DFT (PBE) gives a neutral Al vacancy (site 1 of 2) in GaAl2Sb3 (space group P3m1) (24-atom cell, from the pure elements) an energy of formation of 2.2 eV. MACE-MPA-0 (machine-learned potential) gives In4P3Sb (space group I-42m) a volume per atom of 29 A^3/atom. SCAN gives ScTh3As4 (space group Pm-3m, No. 221) a volume per atom of 26 A^3/atom. MACE-MPA-0 (machine-learned potential) gives HfGe3Si4O16 (space group P1, No. 1) (remark: doubtful: the cell and its end members may not have kept one structure) a ΔE_mix vs. P21 HfSiO4 and P21 GeSiO4 of 3.941 meV/atom. GLLB-SC predicts that chalcopyrite CdGeP2 (space group I-42d) has a calculated electronic band gap of 1.6 eV. Measurements on it find a band gap of 1.8 eV. RPBE+D3 predicts that a sheet of SnS2 has an ionisation energy of 6.8 eV. PBE0@PBE gives the neutral Te vacancy (V_Te) (next to 3 Ge and 3 Sb) in a sheet of GeSb2SeTe3 (28-atom supercell) (remark: doubtful) an electron affinity of 5.0 eV. MS2 predicts that a neutral S-on-W antisite in TaWSSe3 (space group P3m1) (24-atom cell, from the pure elements) (remark: doubtful: it includes the strain energy of another functional's geometry) has an energy of formation of 5.7 eV. WC predicts that the (010) facet of ZnCd3SSe3 (space group Cm, No. 8) (d_slab = 8.3 Å) (remark: doubtful: it includes the strain energy of another functional's geometry) has an E_surf of 0.3 J/m2. PET-MAD-S 1.6+D3(BJ) (machine-learned potential) predicts that PtSnS4 (space group P2/m, No. 10) has a G_Hill of 29.10 GPa, a VRH Young's modulus of 72.04 GPa and a Poisson's ratio (Hill) of 0.238. TPSS predicts that RuTaSb (space group F-43m, No. 216) has a calculated widest DOS gap near the Fermi level EF of 0.656 eV and a calculated electronic gap between occupied and empty levels of 0.656 eV. HSE06@PBE gives the (11-20) facet of Al2BAs3 (space group P3m1, No. 156) (d_slab = 7.6 Å) an ionisation energy of 5.5 eV.